Relaxed structures from a DFT study of a free-standing (110) film of 6 cation layers cut from rutile (P42/mnm) GeO2; 2×1 cell, bare, doped with 2 Y for Ge and 1 O vacancy per 36 Å² cell

They can include metastable forms, forms that only their symmetry keeps from distorting, and reference structures, such as a clean host or a free molecule. Many lattices were held, and may come from another functional. Learned potentials proposed many of the starting structures, and made any amorphous part.

A film (22 Ge, 47 O and 2 Y atoms), relaxed in r2SCAN+rVV10:
71
Lattice="5.7493 0 0 0 6.2284 0 0 0 32.4" pbc="T T F"
O 2.776 3.213 7.001
O 5.651 3.213 7.001
O 1.338 1.259 8.136
O 4.213 1.259 8.136
Ge 1.339 3.215 8.073
Ge 4.213 3.215 8.073
O 1.338 5.174 8.13
O 4.213 5.174 8.13
Ge 2.775 0.102 8.415
Ge 5.65 0.102 8.414
O 2.775 3.218 9.448
O 5.649 3.218 9.448
O 2.775 0.101 10.217
O 5.649 0.101 10.217
Ge 2.774 3.216 11.31
Ge 5.649 3.216 11.31
O 1.337 1.991 11.385
O 4.212 1.991 11.385
O 1.337 4.441 11.386
O 4.211 4.441 11.386
Ge 1.335 0.101 11.459
Ge 4.213 0.101 11.459
O 2.774 0.102 12.626
O 5.648 0.102 12.631
O 2.773 3.216 13.27
O 5.647 3.216 13.27
Ge 2.772 0.101 14.525
Ge 5.647 0.101 14.544
O 1.336 1.308 14.511
O 4.208 1.308 14.511
Ge 1.334 3.215 14.48
Ge 4.21 3.215 14.48
O 1.336 5.123 14.511
O 4.208 5.123 14.511
O 2.771 3.216 15.706
O 5.646 3.216 15.708
O 2.77 0.102 16.414
O 5.645 0.102 16.424
Ge 1.355 0.101 17.625
Ge 4.184 0.102 17.625
O 1.335 2.004 17.624
O 4.205 2.004 17.622
Ge 2.77 3.216 17.616
Ge 5.645 3.216 17.624
O 1.335 4.428 17.622
O 4.205 4.429 17.623
O 5.644 0.103 18.793
O 2.769 0.103 18.869
O 2.769 3.218 19.534
O 5.643 3.219 19.532
Ge 5.643 0.103 20.59
O 1.291 1.3 20.798
O 4.237 1.301 20.77
Ge 1.347 3.22 20.769
Ge 4.188 3.215 20.77
O 1.302 5.136 20.771
O 4.245 5.136 20.798
Ge 2.769 0.105 20.912
O 5.643 3.222 21.926
O 2.767 3.217 22.012
O 2.768 0.108 22.694
O 5.29 1.426 23.543
O 0.236 5.029 23.541
Ge 5.639 3.227 23.789
Y 2.971 1.61 24.268
Y 2.556 4.846 24.276
Ge 5.637 0.113 24.679
O 1.384 3.037 24.685
O 4.144 3.418 24.684
O 1.461 0.251 25.398
O 4.065 6.206 25.399

A film (22 Ge, 47 O and 2 Y atoms), relaxed in r2SCAN+rVV10:
71
Lattice="5.7493 0 0 0 6.2284 0 0 0 33" pbc="T T F"
O 0.144 3.276 6.993
O 3.019 3.276 6.993
O 1.582 1.317 8.117
O 4.457 1.317 8.118
Ge 1.582 3.274 8.066
Ge 4.456 3.274 8.066
O 1.582 5.232 8.126
O 4.457 5.232 8.126
Ge 0.145 0.161 8.402
Ge 3.02 0.161 8.403
O 0.144 3.274 9.441
O 3.018 3.274 9.441
O 0.144 0.174 10.204
O 3.018 0.174 10.204
Ge 0.143 3.286 11.306
Ge 3.018 3.286 11.305
Ge 1.58 0.172 11.446
Ge 4.456 0.172 11.443
O 1.581 2.062 11.386
O 4.455 2.062 11.384
O 1.58 4.511 11.373
O 4.455 4.512 11.371
O 0.141 0.171 12.611
O 3.019 0.172 12.61
O 0.14 3.302 13.271
O 3.019 3.301 13.271
Ge 0.146 0.188 14.515
Ge 3.012 0.188 14.506
O 1.576 1.4 14.473
O 4.456 1.397 14.489
Ge 1.58 3.302 14.479
Ge 4.454 3.303 14.48
O 1.578 5.202 14.482
O 4.454 5.207 14.503
O 0.142 3.306 15.727
O 3.019 3.294 15.727
O 0.156 0.195 16.381
O 2.989 0.199 16.358
Ge 4.429 0.121 17.513
O 1.576 2.125 17.639
Ge 3.008 3.318 17.647
Ge 0.164 3.35 17.645
O 4.443 4.493 17.636
Ge 1.574 0.229 17.695
O 4.465 2.117 17.732
O 1.597 4.543 17.68
O 0.056 0.188 18.783
O 3.062 0.267 18.765
O 0.174 3.282 19.606
O 3.062 3.24 19.699
Y 4.632 1.547 20.102
Ge 1.614 3.127 20.744
O 1.199 1.323 20.845
O 3.655 6.211 21.199
O 1.065 4.825 21.288
Ge 1.997 0.035 21.688
Y 4.663 4.548 22.011
O 2.724 2.958 22.299
O 5.471 2.581 22.408
O 2.379 6.015 23.379
O 5.388 5.981 23.526
Ge 2.575 2.817 24.106
Ge 5.489 2.624 24.167
O 4.055 3.98 24.327
O 1.125 3.93 24.483
O 1.202 1.619 24.657
O 3.989 1.66 24.706
Ge 1.154 5.863 24.797
Ge 4.141 5.951 24.943
O 2.637 5.774 25.837
O 5.557 5.869 26.007

A film (22 Ge, 47 O and 2 Y atoms), relaxed in r2SCAN+rVV10:
71
Lattice="5.7493 0 0 0 6.2284 0 0 0 33" pbc="T T F"
O 0.097 2.923 6.99
O 2.972 2.923 6.99
O 1.535 0.964 8.113
O 4.409 0.964 8.112
Ge 1.535 2.921 8.062
Ge 4.409 2.921 8.062
O 1.535 4.879 8.117
O 4.409 4.879 8.116
Ge 0.097 6.036 8.395
Ge 2.972 6.036 8.394
O 0.097 2.921 9.437
O 2.972 2.921 9.437
O 0.097 6.039 10.198
O 2.972 6.039 10.197
Ge 0.098 2.923 11.302
Ge 2.972 2.923 11.303
O 1.535 1.699 11.375
O 4.409 1.699 11.376
O 1.535 4.148 11.372
O 4.409 4.148 11.374
Ge 1.536 6.038 11.437
Ge 4.409 6.038 11.44
O 0.099 6.037 12.604
O 2.97 6.038 12.605
O 0.099 2.924 13.269
O 2.97 2.924 13.269
O 1.534 1.018 14.492
O 4.407 1.023 14.472
Ge 1.535 2.923 14.478
Ge 4.409 2.924 14.477
O 1.536 4.828 14.49
O 4.406 4.825 14.474
Ge 0.092 6.037 14.5
Ge 2.975 6.038 14.508
O 0.098 2.929 15.725
O 2.971 2.918 15.726
O 0.069 6.035 16.354
O 2.985 6.038 16.376
Ge 1.509 6.111 17.508
O 1.521 1.738 17.64
Ge 0.086 2.912 17.646
Ge 2.991 2.882 17.646
O 4.404 4.106 17.635
O 4.424 1.689 17.682
O 1.542 4.114 17.728
Ge 4.402 6.003 17.691
O 0.141 5.964 18.761
O 2.884 6.042 18.779
O 2.999 2.957 19.603
O 0.137 2.995 19.704
Y 1.705 4.691 20.1
Ge 4.435 3.11 20.745
O 4.019 4.914 20.848
O 0.724 0.025 21.198
O 3.88 1.413 21.288
Ge 4.815 6.204 21.689
Y 1.727 1.692 22.015
O 5.541 3.279 22.304
O 2.538 3.657 22.409
O 5.198 0.232 23.38
O 2.457 0.263 23.529
Ge 5.392 3.426 24.109
Ge 2.557 3.619 24.168
O 1.124 2.263 24.334
O 3.942 2.315 24.492
O 1.057 4.584 24.706
O 4.02 4.626 24.655
Ge 3.972 0.381 24.8
Ge 1.21 0.293 24.946
O 5.455 0.468 25.84
O 2.627 0.373 26.01

A film (22 Ge, 47 O and 2 Y atoms), relaxed in r2SCAN+rVV10:
71
Lattice="5.7493 0 0 0 6.2284 0 0 0 33.3" pbc="T T F"
O 0.712 3.466 6.991
O 3.588 3.467 6.992
Ge 2.15 3.498 8.058
Ge 5.025 3.499 8.058
O 2.15 5.458 8.053
O 5.025 5.459 8.063
O 2.151 1.546 8.166
O 5.024 1.546 8.179
Ge 0.716 0.375 8.403
Ge 3.584 0.373 8.406
O 0.712 3.541 9.442
O 3.588 3.546 9.448
O 0.719 0.3 10.194
O 3.57 0.293 10.198
O 2.149 2.254 11.3
Ge 0.718 3.463 11.292
Ge 3.585 3.475 11.302
Ge 5.014 0.296 11.404
O 5.025 2.249 11.394
Ge 2.132 0.378 11.539
O 2.14 4.694 11.512
O 5.032 4.66 11.464
O 0.643 0.446 12.624
O 3.615 0.457 12.627
O 0.734 3.242 13.349
O 3.628 3.33 13.282
Y 4.986 1.693 14.134
Ge 2.203 3.23 14.269
O 4.007 5.962 15.083
O 0.665 6.191 15.149
O 2.549 1.78 15.314
O 2.198 4.269 15.701
Ge 2.35 6.146 15.668
O 5.187 3.32 15.904
Ge 5.267 5.042 15.964
O 5.234 6.068 17.435
O 2.374 0.048 17.457
Y 2.384 2.84 17.579
O 0.853 4.21 18.466
O 3.886 4.208 18.48
O 0.8 1.722 18.572
O 3.95 1.72 18.588
Ge 0.897 6.082 18.792
Ge 3.842 6.078 18.797
Ge 5.249 2.988 18.877
O 2.368 6.066 19.91
O 5.247 6.031 19.991
O 2.369 3.008 20.661
O 5.247 3.034 20.664
Ge 0.984 2.999 21.808
Ge 3.756 2.998 21.805
O 0.929 1.092 21.854
O 3.811 1.091 21.852
O 0.936 4.9 21.914
O 3.804 4.9 21.911
Ge 2.37 6.115 22.002
Ge 5.245 6.108 22.016
O 5.243 2.982 23.039
O 2.37 2.976 23.113
O 2.37 6.147 23.855
O 5.244 6.143 23.861
Ge 5.242 3.01 24.845
Ge 2.367 3.009 24.898
O 0.926 4.173 25.142
O 3.809 4.173 25.143
O 0.925 1.857 25.186
O 3.811 1.857 25.187
Ge 0.929 6.128 25.24
Ge 3.805 6.128 25.24
O 2.367 6.116 26.307
O 5.242 6.115 26.309

A film (22 Ge, 47 O and 2 Y atoms), relaxed in r2SCAN+rVV10:
71
Lattice="5.7493 0 0 0 6.2284 0 0 0 33.4" pbc="T T F"
O 0.337 2.769 6.999
O 3.212 2.769 7.001
O 1.77 0.808 8.12
O 4.654 0.808 8.121
Ge 1.774 2.766 8.069
Ge 4.649 2.766 8.069
O 1.77 4.721 8.137
O 4.653 4.721 8.138
Ge 0.337 5.881 8.443
Ge 3.212 5.881 8.391
O 0.339 2.758 9.443
O 3.212 2.758 9.459
O 0.339 5.89 10.247
O 3.211 5.891 10.179
Ge 0.338 2.77 11.286
Ge 3.214 2.77 11.326
O 1.771 1.558 11.433
O 4.656 1.559 11.429
O 1.772 3.981 11.412
O 4.655 3.981 11.409
Ge 1.828 5.883 11.481
Ge 4.598 5.884 11.476
O 0.336 5.867 12.611
O 3.215 5.88 12.632
O 0.34 2.79 13.341
O 3.221 2.788 13.375
Ge 0.34 5.882 14.384
Ge 1.75 2.777 14.525
Ge 4.691 2.767 14.537
O 4.797 0.903 14.749
O 1.637 0.904 14.761
O 1.666 4.65 14.756
O 4.769 4.641 14.81
Y 3.211 5.914 15.644
O 3.223 2.643 15.786
O 0.374 2.836 15.954
Ge 3.153 2.363 17.587
Ge 0.535 3.589 17.583
O 3.464 0.625 17.666
O 2.318 4.052 17.708
O 0.179 5.38 18.075
O 4.614 3.22 18.192
O 1.291 1.977 18.256
Ge 0.823 0.493 19.137
Y 3.815 5.142 19.346
O 2.246 0.29 20.115
O 5.154 0.567 20.14
O 2.407 3.692 20.699
O 5.185 3.735 20.731
Ge 0.914 3.673 21.818
O 0.907 1.77 21.941
O 3.771 5.541 21.928
O 3.744 1.725 21.979
Ge 3.781 3.579 21.954
Ge 2.31 0.517 22.105
Ge 5.206 0.558 22.103
O 0.874 5.542 22.079
O 2.328 3.636 23.161
O 5.215 3.604 23.169
O 5.196 0.567 23.948
O 2.332 0.547 23.95
Ge 5.206 3.644 24.959
Ge 2.326 3.651 24.958
O 0.889 4.811 25.236
O 3.768 4.812 25.228
Ge 0.894 0.535 25.333
Ge 3.767 0.538 25.333
O 0.896 2.494 25.281
O 3.762 2.496 25.277
O 2.33 0.522 26.401
O 5.205 0.526 26.399
